DFT results

compound, system, method, remark, transition level above valence band of amorphous InGaZn4O7 (+3/+2) [eV]
Ge on Zn's site with added H near the interface of amorphous Al2O3 on amorphous InGaZn4O7, 2.3 Å into the amorphous InGaZn4O7 from interface 1, TASK, one site in one model; one charge is only metastable; the glass itself may hold the carrier; includes a wider rearrangement of the stack; its depth differs with its charge; the same calculation in HSE06 missed its lab check, 2.30